Computed values

We ran r2SCAN+rVV10 on Tl4ZrO4 [I-4, #82] and found that its calculated band gap Eg is 2.16 eV. We ran DFT-HSE06 on Rb2NiP2 [I4/mmm] and found that its calculated band gap Eg is 0.65 eV. When Cs3Pb3Bi [R3c] is calculated with DFT-HSE06, the calculated band gap Eg is 1.41 eV. We ran DFT-PBE on hexagonal Laves phase MgCo2 and found that its calculated band gap Eg is 0.00 eV.